Within GGA-PBE, the (010) surface of Ti2SiGe in C2/m (7.3 Å film) (remark: doubtful: it includes the strain energy of another functional's geometry) is found to have a surface energy per unit area of 1.51 J m-2.
Within MACE-MPA-0+D3(BJ) (machine-learned potential), the (110) surface of Lu2Si2O7 in C2/m (10.6 Å film) is found to have a surface energy per unit area of 1.31 J m-2.
Within PET-OMat-S (machine-learned potential), the (100) surface of Ti3CN2 in C2/m, No. 12 (t_film = 13.5 Å) is found to have a surface energy per unit area of 3.14 J m-2.
In experiments on Al (fcc, Fm-3m), the mean surface energy is 1.14 J/m². The (111) surface of Al in Fm-3m (14.0 Å film) was studied in WC (remark: doubtful: it includes the strain energy of another functional's geometry), where its surface energy per unit area equals 0.92 J m-2.
Within r²SCAN+rVV10, the (110) surface of xenotime-type scandium phosphate (t_film = 4.7 Å) (remark: doubtful: it includes the strain energy of another functional's geometry) is found to have a surface energy per unit area of 1.20 J m-2.
Within r²SCAN, the (100) surface of HfSiTe in P4/nmm (7.3 Å film) (remark: doubtful: it includes the strain energy of another functional's geometry) is found to have a surface energy per unit area of 1.50 J m-2.
In experiments on ZrO2 (tetragonal, P42/nmc), the mean surface energy is 0.9 J/m² (powder, nanostructure, surface enthalpy, nanocrystalline, area from XRD crystallite size, oxide melt solution calorimetry). The (100) surface of tetragonal zirconia (t_film = 3.6 Å) was studied in BLYP (remark: doubtful: it includes the strain energy of another functional's geometry), where its surface energy per unit area equals 0.65 J m-2.
Within r²SCAN, the (100) surface of CsAuO in Cmcm, No. 63 (t_film = 11.6 Å) is found to have a surface energy per unit area of 0.24 J m-2.
The (001) surface of fcc lanthanum in Fm-3m, No. 225 (t_film = 15.4 Å) was studied in PET-OMat-S (machine-learned potential), where its surface energy per unit area equals 0.60 J m-2.
The (100) surface of Ir4Pd in C2/m, No. 12 (t_film = 7.9 Å) was studied in GGA-PBE, where its surface energy per unit area equals 2.46 J m-2.
The (110) surface of Fe3C2 in I4/mmm, No. 139 (t_film = 4.0 Å) was studied in SevenNet-l3i5 (machine-learned potential), where its surface energy per unit area equals 0.56 J m-2.
Measurements on InP (F-43m) find a surface energy of 0.86 J/m² ((110) face, fracture surface energy). Within vdW-DF-cx, the (11-20) surface of wurtzite indium phosphide (t_film = 8.4 Å) (remark: doubtful: it includes the strain energy of another functional's geometry) is found to have a surface energy per unit area of 0.70 J m-2.
Within PET-OMAD-S (machine-learned potential), the (0001) surface of C40 tantalum disilicide (t_film = 6.6 Å) is found to have a surface energy per unit area of 2.28 J m-2.
Within GGA-PBE, the (11-20) surface of In2Ga2AlAs5 in R3m, No. 160 (t_film = 4.2 Å) is found to have a surface energy per unit area of 0.39 J m-2.
Within PBEsol+D3, the (100) surface of Ga3PSb2 in I-4m2, No. 119 (t_film = 4.2 Å) (remark: doubtful: it includes the strain energy of another functional's geometry) is found to have a surface energy per unit area of 0.64 J m-2.
The (110) surface of FeNiP4 in P2/m (5.0 Å film) was studied in PET-OMat-S (machine-learned potential), where its surface energy per unit area equals 0.71 J m-2.
The (010) surface of CaZrS3 (calcium zirconium sulfide) in Pnma, No. 62 (t_film = 7.4 Å) was studied in PET-OMat-S+D3(BJ) (machine-learned potential), where its surface energy per unit area equals 0.89 J m-2.
Within PBE+D3(BJ), the (11-20) surface of Zn2SSe in R3m (7.8 Å film) (remark: doubtful: it includes the strain energy of another functional's geometry) is found to have a surface energy per unit area of 0.58 J m-2.
The (11-20) surface of CuPt-ordered GaAlAs2 in R3m (8.0 Å film) was studied in DFT-LDA (remark: doubtful: it includes the strain energy of another functional's geometry), where its surface energy per unit area equals 0.88 J m-2.
Within r²SCAN, the (100) surface of ThNi2P2 in P4/nmm, No. 129 (t_film = 6.1 Å) is found to have a surface energy per unit area of 1.29 J m-2.
Within SevenNet-0 (machine-learned potential), the (11-20) surface of hexagonal lanthanum oxysulfide (t_film = 4.1 Å) is found to have a surface energy per unit area of 0.73 J m-2.
The (11-20) surface of LuF3 (lutetium fluoride) in P-3m1, No. 164 (t_film = 3.9 Å) was studied in PW91 (remark: doubtful: it includes the strain energy of another functional's geometry), where its surface energy per unit area equals 0.24 J m-2.
Within GGA-PBEsol, the (010) surface of TiNbB2 in Amm2, No. 38 (t_film = 9.8 Å) is found to have a surface energy per unit area of 3.81 J m-2.
The (100) surface of BaPtSi3 in I4mm, No. 107 (t_film = 6.6 Å) was studied in r²SCAN, where its surface energy per unit area equals 0.89 J m-2.